With HSE, we obtain for a neutral vacant platinum site (Va<sub>Pt</sub>) (site 3 of 4) in Ti<sub>2</sub>Pt<sub>9</sub>In in P4/mmm (24-atom cell, from the pure elements) (remark: doubtful: it includes the strain energy of another functional's geometry) a defect formation enthalpy ΔH<sub>f</sub> of 2.45 eV.
With r2SCAN+SOC, we obtain for Zr<sub>4</sub>RuRh in P4/mmm a N(E) within ~0.2 eV of E<sub>F</sub> of 0.740 states/eV per atom.
Calculations on ZnSnSbBi in R3m with r2SCAN+SOC (remark: doubtful: it includes the strain energy of another functional's geometry) yield a formation enthalpy of 0.02 eV/atom.
Calculations on V substituting for Cr (site 1 of 2) in SrCr4Se8 in R-3m (1 in 8) with HSE yield a net spin magnetic moment per cell of 19.89 Bohr magnetons and a highest spin moment of any atom of 3.028 Bohr magnetons.
With MACE-MPA-0 (machine-learned potential), we obtain for MnPd4Cu4 in I4/mmm an elastic constant C<sub>44</sub> of 87.19 GPa, a VRH Poisson's ratio of 0.324, a polycrystalline P-wave velocity of 4.770 km/s, a transverse elastic wave velocity in the polycrystal of 2.434 km/s and an elastic-constant Debye temperature T<sub>D</sub> of 338.0 K.
With SevenNet-l3i5 (machine-learned potential), we obtain for RbKSc<sub>2</sub>As<sub>2</sub>O in I4mm a V/N of 24.2 Å3/atom.
With HISS, we obtain for the (10-10) surface of Hf2NiAsP in P63/mmc (6.5 Å film) (remark: doubtful: it includes the strain energy of another functional's geometry) a surface energy γ of 2.09 J m⁻².
With r²SCAN, we obtain for Ge substituting for Ga (site 3 of 3) in FeIr6Ga5 in C2/m (1 in 10) a lattice constant a of 7.384 Å, a cell parameter along the b axis of 12.86 Å, a c of 4.288 Å, an average of the 8 shortest interatomic distances from the doping site of 2.592 Å and a volume change per atom of 0.316 %.